Simulation summary

| compound | system | theory | remark | result |
|---|---|---|---|---|
| non-crystalline Ga2O3 | Ga atom (bonded to 4 O; 3.80 Å from the defect) at interstitial H (charge -1; as H on metal; nearest metals Ga at 1.7 Å, Ga at 1.8 Å, Ga at 2.6 Å, Ga at 3.2 Å and Ga at 3.4 Å) | HSE06 on r2SCAN geometries | such values missed their lab check; a learned potential made the glass; usually not the lowest form at this charge | quadrupole interaction constant C_Q of the ⁷¹Ga nucleus -20.9 MHz |
| amorphous In-Ga-Zn oxide (In:Ga:Zn = 1:3:2) | Ga atom (bonded to 4 O; 3.85 Å from the defect) at an O vacancy holding one H (charge -1; as H on metal; the missing O was bonded to 2 Ga and 1 Zn; nearest metals Zn at 1.2 Å, Ga at 1.8 Å, Ga at 2.2 Å, Zn at 3.1 Å and Zn at 3.6 Å) | LAK on r2SCAN geometries | such values missed their lab check; a learned potential made the glass; metals trap two of the electrons, and in HSE06 such forms are almost never as stable as charge +1; includes a lasting rearrangement of the glass | quadrupole interaction constant C_Q of the ⁷¹Ga nucleus -22.9 MHz |
| low-density a-InGaZnO4 model with ρ = 4.75 g·cm⁻³ | Ga atom (neighbours O at 1.81, 1.85 and 1.87 Å; H at 1.60 Å; nearest metal Zn at 2.84 Å; 1.6 Å from the defect) at an O vacancy holding one H (charge -1; as H on metal; the missing O was bonded to 2 In and 1 Ga; nearest metals Ga at 1.8 Å, In at 2.2 Å, Zn at 2.7 Å, Ga at 3.0 Å and In at 3.2 Å) | LAK on r2SCAN geometries | such values missed their lab check; a learned potential made the glass; it may ionize in a larger cell; metals trap two of the electrons, and in HSE06 such forms are almost never as stable as charge +1 | quadrupole interaction constant C_Q of the ⁷¹Ga nucleus -12.0 MHz; ηQ 0.73 |
| amorphous gallium-zinc oxide (1:5 Ga:Zn) | Ga atom (bonded to 4 O; to 5 O without the defect; 2.37 Å from the defect) at an O vacancy holding one H (charge +1; as H on metal; the missing O was bonded to 1 Ga and 3 Zn; nearest metals Zn at 1.5 Å, Zn at 2.1 Å, Zn at 2.1 Å, Ga at 2.4 Å and Zn at 3.4 Å) | DFT (r2SCAN) | such values missed their lab check; a learned potential made the glass | quadrupole interaction constant C_Q of the ⁷¹Ga nucleus -10.1 MHz; ηQ 0.85 |
| amorphous In-Ga-Zn oxide (In:Ga:Zn = 2:2:1) | Ga atom (bonded to 5 O at 1.84 to 2.05 Å), defect-free, quenched sample 7 | DFT (r2SCAN) | such values missed their lab check; a learned potential made the glass | quadrupole interaction constant C_Q of the ⁷¹Ga nucleus -7.7 MHz; ηQ 0.36 |
| a-In–Ga–Zn–O with cation ratio In:Ga:Zn = 1:1:2 | Ga atom (bonded to 4 O; 3.83 Å from the defect) at interstitial H (charge +1; as a hydroxyl; nearest metals Zn at 2.3 Å, Zn at 2.6 Å, Zn at 2.6 Å, In at 2.7 Å and In at 2.8 Å) | HSE06 on r2SCAN geometries | such values missed their lab check; a learned potential made the glass | quadrupole interaction constant C_Q of the ⁷¹Ga nucleus 13.9 MHz |
| a-In–Ga–Zn–O with cation ratio In:Ga:Zn = 3:1:2 | Ga atom (bonded to 4 O at 1.84 to 1.91 Å), non-defective cell, melt-quench realization 2 | HSE06 on r2SCAN geometries | such values missed their lab check; a learned potential made the glass | quadrupole interaction constant C_Q of the ⁷¹Ga nucleus 29.1 MHz |
| amorphous In-Ga-Zn oxide (In:Ga:Zn = 1:3:6) | Ga atom (bonded to 4 O; 2.49 Å from the defect) at interstitial H (charge +1; as a hydroxyl; nearest metals Zn at 2.4 Å, Ga at 2.5 Å, Zn at 2.6 Å, Zn at 2.8 Å and Zn at 2.9 Å) | LAK on r2SCAN geometries | such values missed their lab check; a learned potential made the glass | quadrupole interaction constant C_Q of the ⁷¹Ga nucleus 15.2 MHz |